crystal	case	functional	remark	oxygen-17 quadrupolar coupling C_Q [MHz]
amorphous InGaZnO4 (cooled at 3 K/ps)	O atom (bonded to 1 Ga and 3 Zn at 1.90 to 2.07 Å), defect-free, quenched sample 2	r2SCAN with semicore states	such values missed their lab check; a learned potential made the glass	3.21